Simulation summary

With LAK on r2SCAN geometries, we obtain for a Zn atom (bonded to 5 O at 2.00 to 2.27 Å) (the higher in coupling of 2 such) in amorphous InGaZnO4 of low density (5.24 g/cm³) (defect-free, quenched sample 6) (remark: such values missed their lab check; a learned potential made the glass) a ⁶⁷Zn quadrupolar coupling constant C_Q of 28.7 MHz.